DFT results

- rhombohedral LiNbO3 in R3c, no. 161, Zr_Li center: DD-RSH-CAM (remark: this charge state isn't settled) distance from the Zr atom to its nearest neighbour, O (charge +3) 2.03 Å, displacement of the Zr atom from the lattice site (charge +3) 0.06 Å, distance from the Zr atom to its nearest neighbour, O (charge +2) 2.02 Å, displacement of the Zr atom from the lattice site (charge +2) 0.04 Å